{"compound": "amorphous In-Zn oxide (In:Zn = 1:5)", "system": "Zn atom (neighbours O at 1.94, 1.95, 1.99 and 2.04 Å; nearest metal Zn at 2.76 Å; 2.49 Å from the defect) at interstitial H (charge +1; as a hydroxyl; nearest metals Zn at 2.2 Å, Zn at 2.4 Å, Zn at 2.5 Å, Zn at 2.6 Å and Zn at 3.0 Å)", "method": "LAK on r²SCAN geometries", "remark": "such values missed their lab check; a learned potential made the glass; includes a lasting rearrangement of the glass", "⁶⁷Zn quadrupole coupling constant (C_Q) [MHz]": 21.9, "quadrupole asymmetry parameter η": 0.62}
{"compound": "non-crystalline Ga-Zn oxide of metal composition Ga:Zn = 1:2", "system": "Zn atom (bonded to 4 O at 1.91 to 2.11 Å) (the lower in coupling of 2 such), defect-free, quenched sample 5", "method": "r2SCAN", "remark": "such values missed their lab check; a learned potential made the glass", "⁶⁷Zn quadrupole coupling constant (C_Q) [MHz]": -18.5, "quadrupole asymmetry parameter η": 0.29}
{"compound": "non-crystalline Ga-Zn oxide of metal composition Ga:Zn = 1:1", "system": "Zn atom (bonded to 4 O at 1.85 to 2.14 Å), defect-free, quenched sample 7", "method": "r2SCAN", "remark": "such values missed their lab check; a learned potential made the glass", "⁶⁷Zn quadrupole coupling constant (C_Q) [MHz]": 37.4, "quadrupole asymmetry parameter η": 0.51}
{"compound": "amorphous indium gallium zinc oxide with an atomic ratio of In:Ga:Zn = 2:1:3", "system": "Zn atom (bonded to 4 O; 3.30 Å from the defect) at an O vacancy holding one H (charge +1; as H on metal; the missing O was bonded to 1 In and 2 Zn; nearest metals Zn at 1.8 Å, In at 2.0 Å, Zn at 2.6 Å, Zn at 3.4 Å and Zn at 3.4 Å)", "method": "LAK on r²SCAN geometries", "remark": "such values missed their lab check; a learned potential made the glass", "⁶⁷Zn quadrupole coupling constant (C_Q) [MHz]": -28.9}
{"compound": "amorphous Ga-Zn oxide (Ga:Zn = 1:5)", "system": "Zn atom (bonded to 4 O; 2.76 Å from the defect) at an O vacancy (charge +2; the missing O was bonded to 4 Zn; nearest metals Zn at 2.1 Å, Zn at 2.6 Å, Zn at 2.7 Å, Zn at 2.8 Å and Zn at 3.4 Å)", "method": "LAK on r²SCAN geometries", "remark": "such values missed their lab check; a learned potential made the glass", "⁶⁷Zn quadrupole coupling constant (C_Q) [MHz]": 41.5}
{"compound": "non-crystalline In-Zn oxide of metal composition In:Zn = 1:2", "system": "Zn atom (bonded to 4 O; 3.97 Å from the defect) at an O vacancy (charge 0; the missing O was bonded to 2 In and 2 Zn; nearest metals Zn at 1.5 Å, Zn at 1.6 Å, In at 2.3 Å, In at 2.6 Å and Zn at 2.9 Å)", "method": "HSE06 on r²SCAN geometries", "remark": "such values missed their lab check; a learned potential made the glass", "⁶⁷Zn quadrupole coupling constant (C_Q) [MHz]": 23.7}
{"compound": "non-crystalline In-Zn oxide of metal composition In:Zn = 1:3", "system": "Zn atom (bonded to 4 O; to 3 O without the defect; 2.40 Å from the defect) at interstitial H (charge -1; as a hydroxyl; nearest metals Zn at 2.3 Å, Zn at 2.4 Å, Zn at 2.4 Å, In at 2.7 Å and Zn at 2.8 Å)", "method": "HSE06 on r²SCAN geometries", "remark": "such values missed their lab check; a learned potential made the glass; it may ionize in a larger cell; metals trap two of the electrons, and in HSE06 such forms are almost never as stable as charge +1; includes a lasting rearrangement of the glass", "⁶⁷Zn quadrupole coupling constant (C_Q) [MHz]": 30.1}
{"compound": "non-crystalline In-Zn oxide of metal composition In:Zn = 2:1", "system": "Zn atom (bonded to 4 O; 3.87 Å from the defect) at an O vacancy holding two H (charge 0; as two H on metals; the missing O was bonded to 4 In; nearest metals In at 2.1 Å, In at 2.3 Å, In at 2.4 Å, In at 2.8 Å and Zn at 3.7 Å)", "method": "HSE06 on r²SCAN geometries", "remark": "such values missed their lab check; a learned potential made the glass", "⁶⁷Zn quadrupole coupling constant (C_Q) [MHz]": 15.6}
{"compound": "amorphous indium gallium zinc oxide with an atomic ratio of In:Ga:Zn = 1:3:6", "system": "Zn atom (bonded to 4 O; 2.94 Å from the defect) at interstitial H (charge +1; as a hydroxyl; nearest metals Zn at 2.4 Å, Zn at 2.4 Å, Zn at 2.5 Å, In at 2.8 Å and Ga at 2.8 Å)", "method": "r2SCAN", "remark": "such values missed their lab check; a learned potential made the glass; includes a lasting rearrangement of the glass; the sign means little, as η is near 1", "⁶⁷Zn quadrupole coupling constant (C_Q) [MHz]": -14.2, "quadrupole asymmetry parameter η": 0.92}
{"compound": "non-crystalline In-Zn oxide of metal composition In:Zn = 1:1", "system": "Zn atom (bonded to 4 O at 2.00 to 2.08 Å), defect-free, quenched sample 6", "method": "HSE06 on r²SCAN geometries", "remark": "such values missed their lab check; a learned potential made the glass", "⁶⁷Zn quadrupole coupling constant (C_Q) [MHz]": 25.1}